Calculated properties

SCAN+rVV10 predicts that the neutral point defect Va<sub>Mg</sub> (site 3 of 3) in SrMg<sub>5</sub>Y<sub>4</sub> (No. 123) (40-atom cell) has a density of states within about 0.4 eV of the Fermi level of 1.002 states/eV per atom.

OFR2 gives the neutral point defect Ru<sub>Cu</sub> (site 2 of 4) in RuNiCu<sub>4</sub>Al<sub>6</sub> (No. 99) (48-atom cell) a density of states within about 0.4 eV of the Fermi level of 0.259 states/eV per atom.